Calculated properties

Be4TeO7 in F-43m, at 300 K by DFT (r2SCAN) -> median free path (heat carriers) 160 nm, median speed (heat carriers) 4.7 km/s, median lifetime (heat carriers) 27 ps
BaAs₂P in C2/m, #12, 300 K by r2SCAN+rVV10 -> median free path (heat carriers) 26 nm, median speed (heat carriers) 2.0 km/s, median lifetime (heat carriers) 12 ps
Mg5Si2O8F2 in P21/c, at 300 K by DFT (r2SCAN) -> median free path (heat carriers) 37 nm, median speed (heat carriers) 4.5 km/s, median lifetime (heat carriers) 7.9 ps
Sr3RuO6 in R-3, at 300 K by DFT (r2SCAN) -> median free path (heat carriers) 58 nm, median speed (heat carriers) 2.7 km/s, median lifetime (heat carriers) 20 ps
CrON in C2/m, #12, 300 K by DFT (r2SCAN) -> median free path (heat carriers) 54 nm, median speed (heat carriers) 5.1 km/s, median lifetime (heat carriers) 10 ps
marcasite-type FeSe₂ in Pnnm, #58, 600 K by DFT (r2SCAN) -> median free path (heat carriers) 22 nm, median speed (heat carriers) 2.9 km/s, median lifetime (heat carriers) 7.6 ps
LaCo₃O₆ in C2/m, #12, 600 K by r2SCAN+U -> median free path (heat carriers) 14 nm, median speed (heat carriers) 4.1 km/s, median lifetime (heat carriers) 3.2 ps
TaPtAl in F4̄3m, #216, 600 K by DFT (r2SCAN) -> median free path (heat carriers) 76 nm, median speed (heat carriers) 2.3 km/s, median lifetime (heat carriers) 32 ps
AlGeO3 in P-31m, at 300 K by DFT (r2SCAN) -> median free path (heat carriers) 210 nm, median speed (heat carriers) 4.7 km/s, median lifetime (heat carriers) 41 ps
Mn₄Ta₂O₉ in P3̄c1, #165, 300 K by r2SCAN+U -> median free path (heat carriers) 33 nm, median speed (heat carriers) 2.8 km/s, median lifetime (heat carriers) 9.6 ps
CuSb₂F₁₂ in P1̄, #2, 300 K by r2SCAN+rVV10 -> median free path (heat carriers) 7.8 nm, median speed (heat carriers) 1.8 km/s, median lifetime (heat carriers) 3.9 ps
Na₂SnO₃ in C2/c, #15, 600 K by DFT (r2SCAN) -> median free path (heat carriers) 12 nm, median speed (heat carriers) 3.4 km/s, median lifetime (heat carriers) 3.3 ps